At the DFT-r2SCAN level, monoclinic ordered Cd0.8Hg0.2S0.8Te0.2 in Cm shows a V/N of 27 Å3/atom.
According to AM05, orthorhombic Na3AsS4 (sodium thioarsenate) in Pmn21 has a V/N of 28 Å3/atom.
According to PET-MAD-S 1.6 (machine-learned potential), orthorhombic Ta8Cd2C4AsP in Imm2 has a V/N of 15 Å3/atom.
At the PET-MAD-S 1.6 (machine-learned potential) level, tetragonal AgCuIn2S4 in I-42m shows a V/N of 23 Å3/atom.
According to PET-OMAD-S (machine-learned potential), tetragonal ordered Cs0.75Rb0.25SrSb in I4mm has a V/N of 46 Å3/atom.
According to DFT-r2SCAN, tetragonal Ca5Ag4Zn in P4/mmm has a V/N of 25 Å3/atom.
According to optPBE-vdW, orthorhombic ordered K0.5Rb0.5AgO2 in Amm2 has a V/N of 20 Å3/atom.
According to DFT-PBEsol, monoclinic ordered In0.4Ga0.2Al0.4P0.6Sb0.4 in C2 has a V/N of 26 Å3/atom.